DFT results

Crystal & Case & Method & max. long-lived d moment (PM state) [μB] & max. instantaneous d moment [μB] \\
\hline
L12 Ni$_{3}$Ge & In atom occupying a Ge lattice site (InGe), 1 in 8 & PBEsol+DMFT & 0.103 & 1.006 \\